Simulation summary

H2 on (CH3)3CN-precovered Mo(110) (2.9 (CH3)3CN/nm²), cell cross-section 1.75 nm^2; rev-vdW-DF2 (remark: this method missed its lab check on clean surfaces; an adsorbed state may be short-lived; it may split as it lands; the clean surface's cell may differ in width); weakening of adsorption relative to the clean surface (positive if weaker) 0.03 eV
Ru(cymene)(chd) adsorbed on Ru(0001) precovered with 3.8 NH per nm², 1.59 nm² cell, chd: 1,3-cyclohexadiene, cymene: p-cymene; RPBE//rev-vdW-DF2 (remark: the same calculation in rev-vdW-DF2 missed its lab check on clean surfaces; it binds differently on the clean surface); weakening of adsorption relative to the clean surface (positive if weaker) -0.57 eV